DFT results

Boltzmann transport with scattering in proportion to the density of states (r2SCAN's bands fitted to HSE06's, with spin-orbit coupling) gives cubic Ag₃Sn₂Ge₃P₆ in I4̄3m (temperature: 300, bands: hse06, doping: 18) a Seebeck coefficient with 10¹⁸ electrons per cm³ at 300 K, with scattering in proportion to the density of states of -387 μV/K and a Seebeck coefficient with 10¹⁸ holes per cm³ at 300 K, with scattering in proportion to the density of states of 643 μV/K.
Boltzmann transport with scattering in proportion to the density of states (r2SCAN's bands fitted to HSE06's, without spin-orbit coupling) predicts that monoclinic Te₈Se in C2 (temperature: 300, bands: hse06, doping: 18) has a Seebeck coefficient with 10¹⁸ electrons per cm³ at 300 K, with scattering in proportion to the density of states of -261 μV/K and a Seebeck coefficient with 10¹⁸ holes per cm³ at 300 K, with scattering in proportion to the density of states of 493 μV/K.